Ti diffusion along the Cu(111)/Si-terminated 3C-SiC(111) coincidence interface, 13:9 surface unit cells, twist angle 13.9°, in-plane strain in SiC of -1.4% and -1.4% / RPBE (remark: the same calculation in r2SCAN missed its lab check; an idealized interface) / Ti_Cu–V_Cu pair migration barrier along [-101]: 1.21 eV / Ti_Cu–V_Cu pair migration barrier along [1-21]: 1.21 eV